r2SCAN meta-GGA predicts that Sr2Pd3Cu (space group No. 194) has a nearest neighbours (Pd–Cu) of 2.71 Å and a nearest neighbours (Sr–Pd) of 3.19 Å.

r2SCAN meta-GGA gives MgZn2-type CeOs2 a nearest neighbours (Os–Os) of 2.59 Å and a nearest neighbours (Ce–Os) of 3.10 Å.

r2SCAN+rVV10 gives Cs2Pb2Te3 (space group C2/c) a nearest neighbours (Pb–Te) of 3.03 Å and a nearest neighbours (Cs–Te) of 3.78 Å.

r2SCAN meta-GGA predicts that BaSr2 (space group I4/mmm) has a nearest neighbours (Sr–Sr) of 4.30 Å and a nearest neighbours (Ba–Ba) of 4.39 Å.

r2SCAN+U predicts that Rb2KUBr6 (space group No. 12) has a nearest neighbours (U–Br) of 2.92 Å, a nearest neighbours (K–Br) of 3.20 Å and a nearest neighbours (Rb–Br) of 3.45 Å.

r2SCAN+rVV10 predicts that InSb3Te6 (space group No. 11) has a nearest neighbours (Sb–Te) of 2.82 Å and a nearest neighbours (In–Te) of 2.85 Å.

r2SCAN+rVV10 gives C13H15NO4Zn (space group No. 2) a nearest neighbours (H–O) of 1.01 Å, a nearest neighbours (H–C) of 1.08 Å, a nearest neighbours (C–O) of 1.25 Å, a nearest neighbours (N–C) of 1.33 Å, a nearest neighbours (C–C) of 1.37 Å and a nearest neighbours (Zn–O) of 1.96 Å.

r2SCAN+rVV10 predicts that Y2BiS (space group No. 166) has a nearest neighbours (Y–S) of 2.83 Å and a nearest neighbours (Y–Bi) of 3.08 Å.

r2SCAN meta-GGA gives NaPuWO4(SeO4) (space group No. 82) a nearest neighbours (Se–O) of 1.65 Å, a nearest neighbours (W–O) of 1.79 Å, a nearest neighbours (Pu–O) of 2.40 Å and a nearest neighbours (Na–O) of 2.53 Å.

r2SCAN meta-GGA predicts that TiAgZn2 (space group No. 225) has a nearest neighbours (Ag–Zn) of 2.71 Å and a nearest neighbours (Ti–Zn) of 2.71 Å.

r2SCAN meta-GGA predicts that Sc2Ti2CBi2 (space group No. 139) has a nearest neighbours (Ti–C) of 2.16 Å, a nearest neighbours (Sc–C) of 2.25 Å and a nearest neighbours (Sc–Bi) of 3.05 Å.

r2SCAN meta-GGA predicts that K2SmYO4 (space group No. 10) has a nearest neighbours (Y–O) of 2.31 Å, a nearest neighbours (Sm–O) of 2.36 Å and a nearest neighbours (K–O) of 2.78 Å.

r2SCAN meta-GGA gives Sc4Ti2N3S3 (space group No. 15) a nearest neighbours (Ti–N) of 2.15 Å, a nearest neighbours (Sc–N) of 2.24 Å and a nearest neighbours (Ti–S) of 2.56 Å.

r2SCAN meta-GGA predicts that LaSc2Co (space group No. 123) has a nearest neighbours (Sc–Co) of 2.74 Å and a nearest neighbours (La–La) of 3.25 Å.

r2SCAN meta-GGA gives SrPdSn (space group No. 14) a nearest neighbours (Pd–Sn) of 2.61 Å and a nearest neighbours (Sr–Pd) of 3.04 Å.

r2SCAN+rVV10 gives C11H15BO3 (space group P-1) a nearest neighbours (H–O) of 0.98 Å, a nearest neighbours (C–H) of 1.08 Å, a nearest neighbours (C–O) of 1.23 Å, a nearest neighbours (B–O) of 1.36 Å and a nearest neighbours (C–C) of 1.38 Å.

r2SCAN meta-GGA predicts that MgPd5Si (space group No. 123) has a nearest neighbours (Pd–Si) of 2.43 Å and a nearest neighbours (Mg–Pd) of 2.80 Å.

r2SCAN+rVV10 predicts that K2TlNpS4 (space group P2/m) has a nearest neighbours (Np–S) of 2.55 Å, a nearest neighbours (Tl–S) of 3.00 Å and a nearest neighbours (K–S) of 3.08 Å.

r2SCAN meta-GGA predicts that YWO4Br (space group No. 2) has a nearest neighbours (W–O) of 1.76 Å, a nearest neighbours (Y–O) of 2.24 Å and a nearest neighbours (Y–Br) of 2.90 Å.

r2SCAN meta-GGA gives La5Cu2Bi (space group No. 140) a nearest neighbours (La–Cu) of 3.09 Å and a nearest neighbours (La–Bi) of 3.37 Å.

r2SCAN+rVV10 gives K2MnHf3S8 (space group No. 160) a nearest neighbours (Hf–S) of 2.54 Å, a nearest neighbours (Mn–S) of 2.54 Å and a nearest neighbours (K–S) of 2.92 Å.

r2SCAN meta-GGA predicts that TaCu2Au3 (space group No. 123) has a nearest neighbours (Cu–Au) of 2.67 Å and a nearest neighbours (Ta–Au) of 2.87 Å.

r2SCAN+U+rVV10 gives Ra2CuBr6 (space group No. 14) a nearest neighbours (Cu–Br) of 2.44 Å and a nearest neighbours (Ra–Br) of 3.34 Å.

r2SCAN+rVV10 predicts that C14H12Br2N2Pb (space group C2/c) has a nearest neighbours (H–C) of 1.08 Å, a nearest neighbours (N–C) of 1.33 Å, a nearest neighbours (C–C) of 1.36 Å, a nearest neighbours (N–Pb) of 2.60 Å and a nearest neighbours (H–Br) of 2.72 Å.